PBEsol predicts that tetragonal MgIn2SnAs4 (space group I-42m) (+1.5% biaxial strain in the (001) plane, other dimensions held) has a lowest q = 0 optical phonon frequency ν_opt (minus sign if imaginary) of 56.92 1/cm. PBEsol gives AlB2P2Sb (space group P3m1) (on the lattice of GaB2P2Sb) a lowest q = 0 optical phonon frequency ν_opt (minus sign if imaginary) of 91.03 1/cm. vdW-DF predicts that rhombohedral BiGeTe2 (space group R-3m) has a lowest q = 0 optical phonon frequency ν_opt (minus sign if imaginary) of 27.00 1/cm. r2SCAN gives orthorhombic In2GaAsSb2 (space group Imm2) a lowest q = 0 optical phonon frequency ν_opt (minus sign if imaginary) of 42.95 1/cm, a lattice thermal conductivity (κxx + κyy + κzz)/3 at 300 K of 10.40 W m-1 K-1 and a direction-averaged lattice contribution to the thermal conductivity at 300 K with every element isotopically pure of 10.45 W m-1 K-1. r2SCAN gives tetragonal Au3AgZn2 (space group P4/mmm) (on the lattice of Au3AgCu2) a lowest q = 0 optical phonon frequency ν_opt (minus sign if imaginary) of 47.74 1/cm. PBEsol gives tetragonal Y2ZrO3 (space group I4/mmm) a lowest q = 0 optical phonon frequency ν_opt (minus sign if imaginary) of 121.7 1/cm. MACE-MPA-0 (machine-learned potential) gives tetragonal LuScV2O8 (space group I-4m2) a lowest q = 0 optical phonon frequency ν_opt (minus sign if imaginary) of 102.0 1/cm. PBEsol predicts that Zr6CdAg (space group Pm-3) has a lowest q = 0 optical phonon frequency ν_opt (minus sign if imaginary) of 98.75 1/cm, an electron-phonon mass enhancement parameter λ of 0.735 and an electron mean free path (EMFP) at 300 K of 2.745 nm. r2SCAN+rVV10 gives GeClBr (space group C2/m) a lowest q = 0 optical phonon frequency ν_opt (minus sign if imaginary) of 46.41 1/cm. PET-MAD-S 1.6 (machine-learned potential) gives tetragonal TaP (space group I41md) (-3.6% uniaxial strain along [001], other dimensions held) a lowest q = 0 optical phonon frequency ν_opt (minus sign if imaginary) of 139.3 1/cm. HSE06 gives tetragonal Zr2Ti2GeSi (space group P4mm) (+1% biaxial strain in the (001) plane) a lowest q = 0 optical phonon frequency ν_opt (minus sign if imaginary) of 132.0 1/cm. PET-OMAD-S+D3(BJ) (machine-learned potential) gives monoclinic BiAsSe2Te (space group P21/m) (at 3 GPa) a lowest q = 0 optical phonon frequency ν_opt (minus sign if imaginary) of 46.22 1/cm. PBEsol predicts that orthorhombic InGa2P3 (space group Pmm2) has a lowest q = 0 optical phonon frequency ν_opt (minus sign if imaginary) of 57.41 1/cm, a lattice thermal conductivity (κxx + κyy + κzz)/3 at 300 K of 38.89 W m-1 K-1 and a direction-averaged lattice contribution to the thermal conductivity at 300 K with every element isotopically pure of 40.23 W m-1 K-1. PBEsol predicts that tetragonal AgZn2InO4 (space group I-42m) (-3% uniaxial strain along [110]) has a lowest q = 0 optical phonon frequency ν_opt (minus sign if imaginary) of 32.15 1/cm. PET-OMat-S (machine-learned potential) gives trigonal Au2AgInSb (space group P3m1) a lowest q = 0 optical phonon frequency ν_opt (minus sign if imaginary) of 51.96 1/cm. PET-MAD-S 1.6 (machine-learned potential) predicts that orthorhombic AuBiOTe (space group Cmme) (at 4.5 GPa) has a lowest q = 0 optical phonon frequency ν_opt (minus sign if imaginary) of 25.68 1/cm. r2SCAN predicts that Sn6Si3Ge (space group R3m) has a lowest q = 0 optical phonon frequency ν_opt (minus sign if imaginary) of 32.22 1/cm. PBEsol gives rhombohedral LiInS2 (space group R3m) a lowest q = 0 optical phonon frequency ν_opt (minus sign if imaginary) of 56.56 1/cm, a lattice thermal conductivity (κxx + κyy + κzz)/3 at 300 K of 9.825 W m-1 K-1, a phonon thermal conductivity perpendicular to the c-axis at 300 K of 12.75 W m-1 K-1 and a direction-averaged lattice contribution to the thermal conductivity at 300 K with every element isotopically pure of 9.919 W m-1 K-1. In experiments on LiInS2 (Pna21), the thermal conductivity is 0.076 W/(cm K). HISS predicts that tetragonal Pd3Au (space group I4/mmm) (at 4 GPa) (remark: doubtful: it relaxed to a cell whose proportions differ from the given one's by over 8%) has a lowest q = 0 optical phonon frequency ν_opt (minus sign if imaginary) of 124.1 1/cm. HSE06+D3 gives monoclinic GaBrI2 (space group C2/m) a lowest q = 0 optical phonon frequency ν_opt (minus sign if imaginary) of 17.63 1/cm. PBEsol gives Au4Pd3 (space group I4/mmm) (on the lattice of Au4Cu3) a lowest q = 0 optical phonon frequency ν_opt (minus sign if imaginary) of 73.07 1/cm. PBEsol predicts that trigonal AlBP2 (space group P3m1) (+0.5% uniaxial strain along [1-100]) has a lowest q = 0 optical phonon frequency ν_opt (minus sign if imaginary) of 119.3 1/cm, a lattice thermal conductivity (κxx + κyy + κzz)/3 at 300 K of 53.37 W m-1 K-1, a phonon thermal conductivity perpendicular to the c-axis at 300 K of 55.91 W m-1 K-1, a c-axis lattice thermal conductivity at 300 K of 48.29 W m-1 K-1 and a direction-averaged lattice contribution to the thermal conductivity at 300 K with every element isotopically pure of 54.11 W m-1 K-1. r2SCAN gives trigonal In2Al4P3As3 (space group P3m1) a lowest q = 0 optical phonon frequency ν_opt (minus sign if imaginary) of 40.12 1/cm, a direction-averaged optical dielectric constant of 8.427 and a n∞ (orientational average) of 2.903. PBEsol predicts that monoclinic Ta2Ru2CN (space group Pm) has a lowest q = 0 optical phonon frequency ν_opt (minus sign if imaginary) of 93.39 1/cm, an electron-phonon mass enhancement parameter λ of 1.027 and an electron mean free path (EMFP) at 300 K of 1.612 nm.